Simulation summary

When CoMn2GeTe2 in P63/mmc, no. 194 is calculated with r2SCAN, the E_f is -0.32 eV/atom. When MgBe2N2 in P-3m1 is calculated with HSE06, the E_f is -1.13 eV/atom. We ran r2SCAN on ordered Ga0.2Al0.8N in P3m1, no. 156 and found that its E_f is -1.41 eV/atom. We ran r2SCAN+U on CrMoF6 in R-3, no. 148 and found that its E_f is -2.92 eV/atom. When CdAu2SiS4 in I-42d, no. 122 is calculated with r2SCANh, the E_f is -0.47 eV/atom. When NiAs-type MnO in P63/mmc is calculated with r2SCAN+U, the E_f is -1.86 eV/atom. As measured, MnO (manganosite, Fm-3m) has a formation enthalpy of -385.22 kJ/mol, or -1.9963 eV/atom (298 K, calorimetry). We ran HSE06+D3 on Sn(BF4)2 in P4/nnc and found that its E_f is -2.83 eV/atom. When YbIr4Ge2P10 in C2/m, no. 12 is calculated with r2SCAN, the E_f is -0.75 eV/atom.